With GGA-PBEsol, we obtain for Sb(Po) in Rb2PoBr6 [Fm-3m] (sublattice concentration 1/4) a ΔE_sub of 0.09 eV. With PBEsol+D3, we obtain for neutral In(As) (site 1 of 5) in In2Ga5P2As5 [Cm] (pure-element reservoirs, 42-atom supercell) (remark: doubtful: it includes the strain energy of another functional's geometry) a formation energy E_f of 2.51 eV. Calculations on Ag3Zn3Al2(010) [C2/m] (9.1 Å thick) with r²SCAN yield a work function Φ of 4.49 eV. Calculations on Cu2Al2SeTe3 [Cm] with r²SCAN yield a formation energy from the elements of -0.46 eV/atom.